Calculated properties

We ran DFT-PBE on CrMoN2 (P3m1) (+1.5% shear strain between [11-20] and [0001]) (remark: doubtful) and found that its mean nearest-neighbour distance is 2.073 Å, its shortest N–neighbor distance in the first coordination shell is 2.030 Å and its maximum first-shell bond length around nitrogen is 2.226 Å.

We ran DFT-r2SCAN on WVC2 (Pmm2) (+2.4% shear strain between [001] and [100]) and found that its mean nearest-neighbour distance is 2.127 Å, its shortest W–neighbor distance in the first coordination shell is 2.148 Å and its maximum first-shell bond length around tungsten is 2.186 Å.

When Ag5HgSbO6 (P-31c) (-3.6% biaxial strain in the (11-20) plane, other dimensions held) is calculated with DFT-PBE, the mean nearest-neighbour distance is 2.083 Å, the shortest Sb–neighbor distance in the first coordination shell is 2.006 Å and the maximum first-shell bond length around antimony is 2.011 Å.

We ran DFT-PBEsol on an isolated sheet of MoSSe and found that its mean nearest-neighbour distance is 2.448 Å, its separation of the outermost nuclei along the surface normal is 3.340 Å, its unit cell dimension a is 3.159 Å and its average of the 6 shortest interatomic distances from the Mo site is 2.475 Å.

When α-ZrSi (on the lattice of ZrGe) is calculated with DFT-PBEsol, the mean nearest-neighbour distance is 2.648 Å and the average of the 9 shortest interatomic distances from the Si site is 2.752 Å.

We ran DFT-PBE on Li2VNbO6 (R-3) (on the lattice of Li2TaNbO6) and found that its mean nearest-neighbour distance is 1.966 Å and its average of the 6 shortest interatomic distances from the V site is 1.912 Å.

We ran DFT-PBEsol on CoPt2Ni3 (Cm) (+2.4% biaxial strain in the (100) plane, other dimensions held) and found that its mean nearest-neighbour distance is 2.558 Å, its shortest Pt–neighbor distance in the first coordination shell is 2.556 Å and its maximum first-shell bond length around platinum is 2.739 Å.

We ran DFT-PBEsol on ordered Hg0.2Zn0.8S (R3m) (+1% uniaxial strain along [1-100], other dimensions held) and found that its mean nearest-neighbour distance is 2.341 Å, its shortest Zn–neighbor distance in the first coordination shell is 2.310 Å and its maximum first-shell bond length around zinc is 2.357 Å.

When InGa3Al2N6 (Cm) (+1.5% biaxial strain in the (001) plane, other dimensions held) is calculated with DFT-PBE, the mean nearest-neighbour distance is 1.957 Å, the shortest In–neighbor distance in the first coordination shell is 2.128 Å and the maximum first-shell bond length around indium is 2.193 Å.

We ran DFT-PBE on Li2PdIn (F-43m) (on the lattice of Li2PdAl) and found that its mean nearest-neighbour distance is 2.642 Å and its average of the 8 shortest interatomic distances from the In site is 2.642 Å.

When an isolated sheet of In2Ga2SSe3 (+4.8% biaxial strain in its plane) is calculated with DFT-r2SCAN, the mean nearest-neighbour distance is 2.567 Å, the separation of the outermost nuclei along the surface normal is 4.931 Å, the shortest Ga–neighbor distance in the first coordination shell is 2.555 Å and the maximum first-shell bond length around gallium is 2.631 Å.

When Ga2Al3As4Sb (R3m) (+3.6% biaxial strain in the (10-10) plane, other dimensions held) is calculated with DFT-PBE, the mean nearest-neighbour distance is 2.556 Å, the shortest Ga–neighbor distance in the first coordination shell is 2.546 Å and the maximum first-shell bond length around gallium is 2.588 Å.

When a sheet of NiCl2 (+1.2% biaxial strain in its plane) is calculated with DFT-PBEsol, the mean nearest-neighbour distance is 2.367 Å, the separation of the outermost nuclei along the surface normal is 2.547 Å, the shortest Ni–neighbor distance in the first coordination shell is 2.367 Å and the maximum first-shell bond length around nickel is 2.367 Å.

When Nb2O5 (Pmmn) (on the lattice of V2O5) is calculated with PBE+D3(BJ), the mean nearest-neighbour distance is 1.814 Å and the average of the 5 shortest interatomic distances from the Nb site is 1.918 Å.

We ran DFT-r2SCAN on ZrP2S6 (Fdd2) (on the lattice of TiP2S6) and found that its mean nearest-neighbour distance is 2.075 Å and its average of the 6 shortest interatomic distances from the Zr site is 2.561 Å.

We ran rev-vdW-DF2 on ordered W0.25Mo0.75O3 (Pm) (+1.5% shear strain between [100] and [001]) and found that its mean nearest-neighbour distance is 1.778 Å, its shortest Mo–neighbor distance in the first coordination shell is 1.680 Å and its maximum first-shell bond length around molybdenum is 2.132 Å.